r²SCAN+rVV10 predicts that La,Gd-codoped m-HfO2 (P21/c), 3.12% La and 3.12% Gd per cation site, compensating V_O on 1.56% of O sites (stress-free, Hf30LaGdO63 SQS supercell, one configuration) has an average Born effective charge of La of 4.32 e, an average Born effective charge of Hf of 5.12 e, an average Born effective charge of Gd of 3.97 e and an average Born effective charge of O of -2.57 e.

r²SCAN+rVV10 predicts that Pca2₁ ZrO2 with 12.5% La on cation sites, compensated by vacancies on 3.12% of O sites (stress-free, Zr28La4O62 SQS supercell, one configuration) (remark: the polar phase is strongly distorted) has an average Born effective charge of La of 4.25 e, an average Born effective charge of Zr of 5.34 e and an average Born effective charge of O of -2.69 e.

r²SCAN+rVV10 predicts that La- and Nb-codoped o-ZrO2 (Pca2₁), La at 6.25% and Nb at 6.25% of the cation sublattice ((001) epitaxial film, +2% biaxial strain, alloy modeled by one Zr28La2Nb2O64 SQS) has an average Born effective charge of La of 4.33 e, an average Born effective charge of Zr of 5.39 e, an average Born effective charge of Nb of 6.22 e and an average Born effective charge of O of -2.69 e.

r²SCAN+rVV10 gives Pca2₁ Hf0.5Zr0.5O2 with 12.5% La on cation sites, compensated by vacancies on 3.12% of O sites (stress-free, Hf14Zr14La4O62 SQS supercell, one configuration) an average Born effective charge of La of 4.26 e, an average Born effective charge of Hf of 5.25 e, an average Born effective charge of Zr of 5.24 e and an average Born effective charge of O of -2.64 e.

r²SCAN+rVV10 predicts that polar orthorhombic (Pca2_1) Hf0.5Zr0.5O2, La on 6.25% of cation sites, Si on 3.12% of cation sites, compensating O vacancies on 1.56% of O sites (stress-free, Zr15Hf14La2SiO63 SQS supercell, one configuration) has an average Born effective charge of La of 4.30 e, an average Born effective charge of Hf of 5.20 e, an average Born effective charge of Zr of 5.31 e, an average Born effective charge of Si of 3.61 e and an average Born effective charge of O of -2.62 e.

r²SCAN+rVV10 predicts that La,Gd-codoped m-ZrO2 (P21/c), 3.12% La and 3.12% Gd per cation site, compensating V_O on 1.56% of O sites (stress-free, Zr30LaGdO63 SQS supercell, one configuration) has an average Born effective charge of La of 4.36 e, an average Born effective charge of Zr of 5.28 e, an average Born effective charge of Gd of 4.01 e and an average Born effective charge of O of -2.65 e.

r²SCAN+rVV10 predicts that polar orthorhombic (Pca2_1) ZrO2, La on 3.12% of cation sites, Y on 3.12% of cation sites, compensating O vacancies on 1.56% of O sites (stress-free, Zr30LaYO63 SQS supercell, one configuration) has an average Born effective charge of La of 4.26 e, an average Born effective charge of Zr of 5.35 e, an average Born effective charge of Y of 4.02 e and an average Born effective charge of O of -2.68 e.

r²SCAN+rVV10 gives tetragonal HfO2 in P42/nmc with La at 6.25% of the cation sites, compensating O vacancies at 1.56% and non-compensating O vacancies at 3.12% of the O sites (stress-free, Hf30La2O61 SQS supercell, one configuration) (remark: the tetragonal cell is distorted, and is tetragonal only on average) an average Born effective charge of La of 4.25 e, an average Born effective charge of Hf of 5.12 e and an average Born effective charge of O of -2.66 e.

r²SCAN+rVV10 predicts that tetragonal (P42/nmc) Hf0.5Zr0.5O2 with La on 12.5% of the cation sites, Si on 6.25% of the cation sites and compensating vacancies on 3.12% of the O sites (stress-free, one quasi-random Hf13Zr13La4Si2O62 cell) (remark: the tetragonal cell is distorted, and is tetragonal only on average) has an average Born effective charge of La of 4.22 e, an average Born effective charge of Hf of 5.20 e, an average Born effective charge of Zr of 5.28 e, an average Born effective charge of Si of 3.60 e and an average Born effective charge of O of -2.59 e.

r²SCAN+rVV10 predicts that La,Y-codoped m-ZrO2 (P21/c), 6.25% La and 6.25% Y per cation site, compensating V_O on 3.12% of O sites (stress-free, Zr28La2Y2O62 SQS supercell, one configuration) has an average Born effective charge of La of 4.25 e, an average Born effective charge of Zr of 5.23 e, an average Born effective charge of Y of 4.02 e and an average Born effective charge of O of -2.63 e.

r²SCAN+rVV10 predicts that t-Hf0.5Zr0.5O2 (space group P42/nmc) co-doped with 3.12% La and 3.12% Sc on cation sites plus 1.56% compensating V_O per O site (stress-free, Hf15Zr15LaScO63 SQS supercell, one configuration) (remark: the tetragonal cell is distorted, and is tetragonal only on average) has an average Born effective charge of La of 4.20 e, an average Born effective charge of Hf of 5.25 e, an average Born effective charge of Zr of 5.35 e, an average Born effective charge of Sc of 3.94 e and an average Born effective charge of O of -2.65 e.

r²SCAN+rVV10 gives P42/nmc tetragonal HfO2 containing 12.5% lanthanum and 6.25% tungsten on the metal sites (stress-free, Hf26La4W2O64 SQS supercell, one configuration) (remark: the tetragonal cell is distorted, and is tetragonal only on average) an average Born effective charge of La of 4.28 e, an average Born effective charge of Hf of 5.25 e, an average Born effective charge of W of 6.59 e and an average Born effective charge of O of -2.61 e.

r²SCAN+rVV10 gives tetragonal (P42/nmc) Hf0.5Zr0.5O2 with La on 6.25% of the cation sites and compensating vacancies on 1.56% of the O sites (stress-free, one quasi-random Hf15Zr15La2O63 cell) (remark: the tetragonal cell is distorted, and is tetragonal only on average; the atoms moved further after the cell was relaxed, which leaves some stress) an average Born effective charge of La of 4.27 e, an average Born effective charge of Hf of 5.26 e, an average Born effective charge of Zr of 5.36 e and an average Born effective charge of O of -2.66 e.

r²SCAN+rVV10 predicts that La-doped tetragonal (P42/nmc) HfO2 with La on 6.25% of cation sites and compensating vacancies on 1.56% of O sites (-1% biaxial strain relative to the polar phase's (111) plane, lowest-energy orientation for this phase, one Hf30La2O63 SQS cell) (remark: the tetragonal cell is distorted, and is tetragonal only on average) has an average Born effective charge of La of 4.22 e, an average Born effective charge of Hf of 5.22 e and an average Born effective charge of O of -2.62 e.

r²SCAN+rVV10 predicts that o-ZrO2 (Pca21) with 6.25 cation % La filled layer by layer into adjacent cation planes stacked along [001] and compensating vacancies at 1.56% of the O positions (fully relaxed Zr30La2O63 supercell) has an average Born effective charge of La of 4.27 e, an average Born effective charge of Zr of 5.36 e and an average Born effective charge of O of -2.69 e.

r²SCAN+rVV10 predicts that tetragonal (P42/nmc) ZrO2 with La on 6.25% of the cation sites and W on 3.12% of the cation sites (stress-free, one quasi-random Zr29La2WO64 cell) has an average Born effective charge of La of 4.29 e, an average Born effective charge of Zr of 5.44 e, an average Born effective charge of W of 6.36 e and an average Born effective charge of O of -2.70 e.